When single Re atom on freestanding monolayer 1H-MoTe2 with an O_Te substitutional defect in the upper face is calculated with RPBE on r²SCAN+rVV10 geometries (remark: the same calculation in r2SCAN+rVV10 missed its lab check), the −ΔE_ads at the most stable site, relative to the free atom is 3.81 eV, the energy at the top of the pass-through barrier, relative to the atom far from the sheet is -2.80 eV, the relative energy of the deepest site (zero: adatom on pristine sheet) is -3.07 eV and the ΔETS for passing through the sheet (ref. adatom on pristine sheet) is -2.06 eV.
When the Ti-C pair (Ti on Co's site and interstitial C) in Co (Fm-3m) (108-site supercell, 2.05 Å apart, sharing 4 host neighbours, C beside 5 Co) is calculated with PBEsol on rescaled r²SCAN geometries (remark: not checked against measurements), the pair binding energy (positive when binding is favorable) is -0.187 eV.